compound & symmetry & case & functional & result \\
\hline
delafossite CuAlO$_2$ & #166 & temperature: 300 & r2SCAN+U & four-phonon scattering fraction for heat-carrying modes at 300 K from the Boltzmann transport equation with r2SCAN+U 9.3 %; r2SCAN+U BTE phonon MFP at 50% thermal conductivity accumulation at 300 K 80.1 nm \\
K$_2$CaHgBiAs & #26 & - & r2SCAN+rVV10 & atomic volume 30 Å³/atom \\
SrAg$_6$Al$_4$Ge$_2$O$_{12}$ & #8 & - & r²SCAN & bulk modulus K 113 GPa \\
Fe$_4$Ni$_3$ & #2 & ($\bar{2}$11) facet & r²SCAN & surface formation energy 2.3 J/m² \\